wurtzite AlN was studied in PBE0, where its calculated min. direct gap equals 6.507 eV. When it is measured, the band gap is 6.02 eV.
orthorhombic HgO (-2% biaxial strain in the (001) plane) was studied in evGW0@r²SCAN, where its calculated min. direct gap equals 3.239 eV.
Ca$_3$CdO$_4$ in No. 47 was studied in DD-r²SCANH, where its calculated min. direct gap equals 5.404 eV.
Within hybrid DFT (HSE06), Y$_2$Si$_2$Se$_7$ in No. 12 is found to have a calculated min. direct gap of 1.885 eV.